Simulation summary

Crystal  Space group  System  Method  Remark  Result
reactant complex of the gas-phase ligand exchange SiF4 + Si(CH3)3(N(CH3)2) → SiF3N(CH3)2 + SiF(CH3)3  -  singlet  PW6B95-D3(BJ)//ωB97X-D3(BJ)  not checked against measurements  298 K enthalpy referenced to the isolated reactants -34.8 kJ/mol
monoclinic HfO2  P21/c  Al on Hf's site next to Si on Hf's site, charge 0, spin 1/2, about C1 symmetry  PBEsol on HSE06 geometries  a lower, rearranged state exists  combined contribution of all aluminum atoms to the net spin magnetisation 0.00 electrons; combined contribution of all hafnium atoms to the net spin magnetisation -0.01 electrons; combined contribution of all oxygen atoms to the net spin magnetisation 1.01 electrons; combined contribution of all silicon atoms to the net spin magnetisation 0.00 electrons